First-principles data

compound	symmetry	system	method	result	measured
ordered In$_{0.5}$Ga$_{0.5}$As	P3m1	-	PBEsol+D3(BJ)	lowest Γ-point phonon frequency excluding acoustic modes (imaginary reported as negative) 41.03 cm-1	-
w-BN	P63mc	-	PBEsol	lowest Γ-point phonon frequency excluding acoustic modes (imaginary reported as negative) 469.6 cm-1; mean electronic dielectric constant ε$_{∞}$ 4.577	BN (cubic): electronic permittivity = 4.5 (polycrystal, 298 K, hot-pressed compact of crystallites, infrared reflectivity oscillator analysis)
diindium pentatelluride (In$_{2}$Te$_{5}$)	I4/m	-	MACE-MPA-0 (machine-learned potential)	lowest Γ-point phonon frequency excluding acoustic modes (imaginary reported as negative) 37.27 cm-1	-
TiTaNi$_{3}$Al$_{3}$	R3m	-	PET-OMat-S (machine-learned potential)	lowest Γ-point phonon frequency excluding acoustic modes (imaginary reported as negative) 81.69 cm-1	-
CuInSe2	P-4m2	+2% uniaxial strain along [001]	PET-OMat-S (machine-learned potential)	lowest Γ-point phonon frequency excluding acoustic modes (imaginary reported as negative) 50.67 cm-1	-
Mg$_{2}$Zn$_{5}$O$_{7}$	R3m	-	rigid-ion Morse (force field)	lowest Γ-point phonon frequency excluding acoustic modes (imaginary reported as negative) 41.09 cm-1	-
copper gallium oxide (CuGaO$_{2}$)	P4mm	-	PBE+D3(BJ)	lowest Γ-point phonon frequency excluding acoustic modes (imaginary reported as negative) 82.85 cm-1	-
Tl2ClBr	P4mm	-	LDA	lowest Γ-point phonon frequency excluding acoustic modes (imaginary reported as negative) 17.99 cm-1	-
anatase titanium dioxide	-	[110] axis strained uniaxially by +2%	PBE	lowest Γ-point phonon frequency excluding acoustic modes (imaginary reported as negative) 94.74 cm-1	-
cadmium chloride (CdCl$_{2}$)	-	2D sheet	PET-MAD-S 1.6 (machine-learned potential)	lowest Γ-point phonon frequency excluding acoustic modes (imaginary reported as negative) 122.3 cm-1	-
h-scandium nitride	-	-	PBEsol	lowest Γ-point phonon frequency excluding acoustic modes (imaginary reported as negative) 239.8 cm-1	-
D022 niobium trialuminide	-	(001) plane strained biaxially by +1.5%	MACE-MPA-0 (machine-learned potential)	lowest Γ-point phonon frequency excluding acoustic modes (imaginary reported as negative) 180.0 cm-1	-